DFT results

## SrCeN2 in R-3m, (10-14) surface
r2SCAN+rVV10 results
ionization potential (IP): 3.13 eV

## NaBaP in P-62m, No. 189, (10-10) slab
r2SCAN+rVV10 results
ionization potential (IP): 2.45 eV

## Ca2O(OH)2 in P-3m1, No. 164, (0001) slab
r2SCAN+rVV10 results
ionization potential (IP): 4.53 eV

## Li3Te2 in P4/nmm, No. 129, (201) slab
r2SCAN meta-GGA results
ionization potential (IP): 4.51 eV

## AlOBr in Pmmn, (001) surface
r2SCAN+D4 results
ionization potential (IP): 6.86 eV

## I-Cu2WS4, (001) slab
r2SCAN+rVV10 results
ionization potential (IP): 5.90 eV

## MgAl2Se2S2 in R-3m, (0001) surface
r2SCAN+rVV10 results
ionization potential (IP): 6.74 eV

## RhSbF8 in P-1, (001) surface
r2SCAN+rVV10 results
ionization potential (IP): 9.04 eV

## Cs2PdPt2S4 in Cmcm, No. 63, (100) slab
r2SCAN+rVV10 results
ionization potential (IP): 3.49 eV

## MgWO3 in P-1, No. 2, (111) slab
r2SCAN meta-GGA results
ionization potential (IP): 2.19 eV

## LaPoF in P6_3/mmc, No. 194, (10-10) slab
r2SCAN+rVV10 results
ionization potential (IP): 4.38 eV

## Y2Ge3Cl12 in P-3, (0001) surface
r2SCAN+D4 results
ionization potential (IP): 5.63 eV

## Li8HgCd3Cl16 in P2/m, No. 10, (001) slab
r2SCAN+rVV10 results
ionization potential (IP): 8.45 eV

## CaAlTeI3 in P2_1/m, No. 11, (001) slab
r2SCAN+rVV10 results
ionization potential (IP): 6.06 eV

## Be(OH)2 in Cmc2_1, No. 36, (110) slab
r2SCAN+rVV10 results
ionization potential (IP): 6.31 eV

## ZrTe5 in Cmcm, No. 63, (010) slab
DFT (PBE) results
ionization potential (IP): 4.48 eV

## BiRhTe in P2_13, No. 198, (100) slab
r2SCAN+rVV10 results
ionization potential (IP): 4.73 eV

## CsTlF2 in P2_1/c, No. 14, (100) slab
r2SCAN+rVV10 results
ionization potential (IP): 5.79 eV

## orthorhombic Ca2Si, (001) slab
r2SCAN+rVV10 results
ionization potential (IP): 2.71 eV

## Nd2O2Se in P-3m1, No. 164, (01-11) slab
r2SCAN meta-GGA results
remark: 4f levels left out
ionization potential (IP): 4.85 eV

## wurtzite BP in P63mc, (11-20) surface
r2SCAN meta-GGA results
ionization potential (IP): 5.59 eV

## KCoO2 in R-3m, (10-14) surface, no spin
r2SCAN+rVV10 results
ionization potential (IP): 2.56 eV

## PbHfO4 in P2/c, No. 13, (010) slab
r2SCAN+rVV10 results
ionization potential (IP): 7.31 eV

## chalcopyrite-type NaPN2, (110) slab
r2SCAN meta-GGA results
ionization potential (IP): 5.40 eV

## Cs3YAs2 in Ibam, (100) surface
r2SCAN+rVV10 results
ionization potential (IP): 1.74 eV

## LiPaN2 in Fm-3m, No. 225, (311) slab
r2SCAN+rVV10 results
ionization potential (IP): 2.77 eV

## CdAlAsSe in R3m, No. 160, (11-20) slab
r2SCAN+rVV10 results
ionization potential (IP): 5.79 eV

## CsSiN2H in Immm, No. 71, (110) slab
r2SCAN+rVV10 results
ionization potential (IP): 2.50 eV

## Ag2PdO2 in Immm, No. 71, (001) slab
r2SCAN+rVV10 results
ionization potential (IP): 4.89 eV

## La2CdSe4 in P2/c, No. 13, (010) slab
r2SCAN+rVV10 results
ionization potential (IP): 6.59 eV

## Li2CeAs2 in P-3m1, No. 164, (0001) slab
r2SCAN+rVV10 results
ionization potential (IP): 3.82 eV

## KBiTe2 in R-3m, No. 166, (10-14) slab
r2SCAN meta-GGA results
ionization potential (IP): 4.82 eV